Calculated properties

formula & space group & case & functional & remark & result \\
\hline
indium zinc oxide (amorphous, 2 In per 1 Zn) & - & O atom (bonded to 2 In and 2 Zn at 1.88 to 2.24 Å), no defects, quench #7 & r2SCAN with semicore states & such values missed their lab check; a learned potential made the glass & quadrupole coupling C_Q of ¹⁷O -1.26 MHz \\
diffusion of the interstitial Cu along the (10-13) twin boundary in WC-type TaN & - & - & DFT (PBEsol) & not checked against measurements; a path might leave an antisite behind & migration barrier in the easiest direction minus the bulk's -2.85 eV; migration barrier in the easiest direction minus the bulk's, plus the segregation energy -8.17 eV \\
Ni₂Si & #62 & interstitial Sn (Snᵢ) diffusion, lattice parameters b < a < c & DFT (r2SCAN) & - & Bader charge of Sn (at the transition state) 0.47 e; magnetic moment of Sn (at the transition state) 0 μB; relaxation volume (at the transition state) 33.1 Å³; shortest Sn-Ni distance (at the transition state) 2.27 Å; shortest Sn-Si distance (at the transition state) 2.45 Å \\
cubic InP & #216 & Rh substitutional on In & hybrid DFT (HSE06) & unreliable, as a larger cell changes the relaxation energy greatly & relaxation energy (electron capture at charge +1) 0.27 eV \\
Al₃Pt₂ & #164 & freestanding 1.48 nm (011̄2) film, 21-layer slab at 300 K, current in the [011̄1̄] direction & PBEsol on rescaled r2SCAN geometries & not checked against measurements & ballistic conductance per width (Fermi level shifted by -0.2 eV) 6.08 G₀/nm; ballistic conductance per width (Fermi level shifted by -0.1 eV) 6.34 G₀/nm; ballistic conductance per width (Fermi level shifted by +0.1 eV) 4.84 G₀/nm; ballistic conductance per width (Fermi level shifted by +0.2 eV) 4.70 G₀/nm \\
the aqueous oxidation of the Ge-H bond of Ge(GeH3)3-H (a cluster model of germanium) by peracetic acid with HF & - & 3 further explicit waters, etchant at 1 mol/L, its parts already together, one-step oxidation & ωB97M-V/C-PCM//B3LYP-D4 & this method missed its lab check & Gibbs energy of the reactant complex relative to the separated reactants (25 °C) 39.7 kJ/mol; Gibbs energy of the product complex relative to the separated reactants (25 °C) -327.9 kJ/mol \\
amorphous 2:3:1 indium-gallium-zinc oxide & - & In atom (bonded to 5 O; 2.50 Å from the defect) at an O vacancy with one H 6.0 Å away (charge -1; as H on metal; the missing O was bonded to 1 In and 2 Ga; the metals nearest to the vacant site are In at 2.0 Å, Zn at 2.3 Å, Ga at 2.5 Å, Ga at 3.0 Å and In at 3.1 Å) & LAK on r2SCAN geometries & such values missed their lab check, which had only other elements; a learned potential made the glass; it may ionize in a larger cell; metals trap two of the electrons, and in HSE06 such forms are almost never as stable as charge +1 & quadrupole coupling C_Q of ¹¹⁵In 141 MHz \\
clean Si(100)-p(2×2) with buckled dimers & - & one impact of a neutral 25 eV F atom, normal incidence, aimed 0.1 Å from the topmost Si atom, impact parameters 0.10 Å to top-layer Si and 1.82 Å to Si lying 1.4 Å below the top, slab temperature 0 K, depth measured from the topmost host atom (negative above it) & r2SCAN molecular dynamics & the pseudopotentials make the closest collision's repulsion too low; one trajectory, not a mean & kinetic energy of the slab (at 39.8 fs) 15.92 eV; kinetic energy of the slab (at 80.1 fs) 11.28 eV; kinetic energy of the slab (at 330.5 fs) 5.90 eV \\
thermal ALD of HfSi on Si-terminated HfSi(210) (axes b < c < a) from Hf(CH3O)(MeCp)2(CH3), then SiH2Cl2 & - & doses: 10 Pa for 2 s then 100 Pa for 10 s, with 5 s purges & a mean-field microkinetic model on RPBE//rev-vdW-DF2 (worse than guessing on published processes) & this model missed its lab check; the model has no sink for the precursor's carbon, so any that stays limits growth; no growth of HfSi; that may be false, as this functional puts deposition too far uphill & net Hf growth per cycle (100 °C) 0.00 atoms/nm²; net Si growth per cycle (100 °C) 0.00 atoms/nm²; net Hf growth per cycle (200 °C) 0.00 atoms/nm²; net Si growth per cycle (200 °C) 0.00 atoms/nm²; net Hf growth per cycle (300 °C) 0.00 atoms/nm²; net Si growth per cycle (300 °C) 0.00 atoms/nm² \\
dissociation of adsorbed SiH₃Cl into adsorbed SiH₃ and adsorbed Cl on the Si-terminated (101̄2) surface of NbSi₂ precovered with 9.1 Cl per nm² & - & surface cell area 1.53 nm² & rev-vdW-DF2 & the layer has a lower arrangement that the search missed; the barrier may be too high, as the path starts above the reactants' lowest state; the surface itself rearranges; counts from the reactant's rearranged layer; the top may be too high, as its layer is in a higher form than the reactant's; the search may have missed a lower arrangement of the layer; may include a further rebuilding of the surface & Si-Cl distance in the transition state (breaking bond) 2.39 Å; magnitude of the transition state's imaginary frequency (rigid slab) 183 cm-1; net Bader charge on the adsorbate in the transition state -0.10 e; zero-point correction to the forward barrier -0.01 eV \\
Si0.5Ge0.5(100), with OH on each dimer's Si and H on its Ge, on alternate sides of the row & - & Al atom (in C2H6Al; bonded to 2 C, and to O of the surface) of reacted AlMe3 (split into C2H7AlO (with OH from the slab, with no bond to the surface) and CH3 (on Si)), coverage 0.82 per nm² & PBEsol ΔSCF on r2SCAN+rVV10 geometries & its lab check passed, but had no case like this; one random arrangement of the alloy; its calibration, in a metal, may not carry over; other products may be lower & core-level Al 2p3/2 binding energy (from the vacuum level of the adsorbate-free surface, calibrated to one measured line) 77.71 eV \\
bare hexagonal La2O3(0001) & - & etch step SOCl2(g) → Cl (on 2 La) + SOCl (on 1 La and 1 O), with the surface's La-O formed (SOCl2 breaking its S-Cl bond), 1.20 nm² cell & r2SCAN+rVV10 & the saddle covers only a later part of the step; charges from the smooth valence density & total Bader charge of the atoms that came from the gas (at the transition state) -0.37 e \\
reactant complex of the gas-phase reaction Ru(C2H5)Cp(CO)2 + Si(NH2)(OSiH3)3 → Ru(NHSi(OSiH3)3)Cp(CO)2 + C2H6 & - & singlet; second reactant: a molecular model of an amino group on oxide; surface modeled: silicon oxynitride & PBE0-D3(BJ)//ωB97X-D3(BJ) & not checked against measurements & enthalpy at 298 K relative to the separated reactants -30.2 kJ/mol \\
ZrF₄ + 7/2 [AlI₃]2 + 21/2 H₂ → ZrAl₃ + 4 AlF + 21 HI, with ZrAl₃ solid and all other species gaseous & - & - & RPBE//rev-vdW-DF2 & this method missed its lab check, putting depositions too far uphill & electronic reaction energy 25.74 eV; reaction free energy with each gas at 1 bar (200 °C) 17.64 eV; reaction free energy with each gas at 1 bar (300 °C) 16.14 eV; reaction free energy with each gas at 1 bar (400 °C) 14.66 eV \\
polar orthorhombic ZrO₂ (space group Pca2_1) with 3.12% of the cations replaced by Si and 3.12% by Ce & - & σ = 0, Zr₃₀SiCeO₆₄ SQS (one configuration), monodomain, direction 1 = longest axis, direction 3 = +P defined from the fluorite structure & DFT (r2SCAN) & not checked against measurements & piezoelectric constant d33,f of a clamped film (along c) -4.74 pm/V \\
Co(CO)₃(NO) adsorbed on the CO-precovered Si-terminated CoSi₂(111) surface (3.6 CO/nm²) & - & surface cell area 1.12 nm² & r2SCAN+rVV10//rev-vdW-DF2 & the same calculation in rev-vdW-DF2 missed its lab check on clean surfaces; it binds differently on the clean surface & change in adsorption energy from the clean surface (positive if weaker) -0.37 eV \\
single Sb atom adsorbed on Pt(111) & - & - & RPBE & not checked against measurements & adsorption energy from the free atom (negative if bound) -4.187 eV \\
the reaction Ir(hfac)(CO)2* + O* → Ir(CF3C(O)CC(CF3)O)(CO)2* + OH* on Ir(211) precovered with 5.5 O per nm² & - & 1.82 nm² cell, hfac: hexafluoroacetylacetonate & harmonic transition-state theory on optB88-vdW//rev-vdW-DF2 & the same calculation in rev-vdW-DF2 missed its lab check on clean surfaces' barriers; the layer rearranges into a higher form than its reference, and a lower one may exist; the search may have missed a lower arrangement of the layer; may be too fast, as any rise to the separated fragments isn't counted & log10 of the forward rate constant in s⁻¹ (200 °C, per site at unit coverages) 5.3; log10 of the forward rate constant in s⁻¹ (300 °C, per site at unit coverages) 6.7; log10 of the forward rate constant in s⁻¹ (400 °C, per site at unit coverages) 7.7 \\
gas-phase ion-pair formation e⁻ + W(CO)5(NMe3) → W(CO)4(NMe3)⁻ + CO⁺ + e⁻ & - & - & r2SCAN-D4//ωB97X-D3(BJ) & not checked against measurements & thermochemical threshold energy at 0 K 14.29 eV \\
RuAl & Pm-3m & randomly placed Al vacancies, 6.1 per 100 lattice sites, or 12% of the Al sites, begun with parallel moments, atoms at rest, averaged over directions, two spin channels in parallel & r2SCAN + Kubo-Greenwood on PBEsol geometries & spin mixing could raise it; this functional tends to overestimate metals' moments; relaxed without spin & residual resistivity 43.1 μΩ cm; residual resistivity per defect concentration 7.0 μΩ cm per % of sites \\
zinc-blende GaAs & #216 & Te substitutional on As neighboring an As antisite on the Ga site, charge 0, spin 1/2, about C3v symmetry, nucleus: Ga with 4 As at 2.44 to 2.45 Å, 7.13 Å from the atom with the most spin, mean of 3 alike & hybrid DFT (HSE06) & rough, as it's sensitive to the k-mesh; the isotropic part lacks core polarization & principal ⁶⁹Ga hyperfine value (smallest in size) 27.2 MHz; principal ⁶⁹Ga hyperfine value (middle in size) 27.3 MHz; principal ⁶⁹Ga hyperfine value (largest in size) 31.7 MHz \\
wurtzite AlN & - & S substitutional on N neighboring a Li substitutional on Al, charge +2, spin 3/2, about C3v symmetry, nucleus: S with 3 Al at 2.27 Å and 1 Li at 2.30 Å, part of the defect, 2.98 Å from the atom with the most spin & PBEsol on HSE06 geometries & the ground state is unsure; the isotropic part lacks core polarization & isotropic ³³S hyperfine coupling a 23.1 MHz; axial ³³S hyperfine coupling b (A∥ = a + 2b) 3.22 MHz \\
vacuum-separated Hf₀.₅Zr₀.₅O₂ (101) slab containing 8 cation planes and constructed from the non-centrosymmetric orthorhombic structure (space group Pca2_1) & - & c as the polar axis, Hf layers alternating with Zr layers, each surface carrying 1 adsorbed NH₃ per 37 Å² & r2SCAN+rVV10 & not checked against measurements; the bare film is only metastable; it may have no barrier to the lower form; sensitive to the arrangement of H; only metastable & change in ionisation energy from the bare film (from the bulk band edge, mean of both faces) -0.18 eV \\
Al_Si in the vicinity of the SiO₂/Si₃N₄ heterointerface & - & mixed N/O coordination (1 N, 3 O), 1.1 Å inside a-SiO₂ from interface 2 & hybrid DFT (HSE06) & one site in one model; this method missed its lab check & isotropic N-14 hyperfine coupling of the atom with the most spin (charge state 0) 22.8 MHz \\